DFT results

PBE0@PBE predicts that Ag6STeI2 (C2, no. 5) (-2.25% axial strain in the [001] direction) has a computed lowest direct band-gap energy E_dir of 2.066 eV.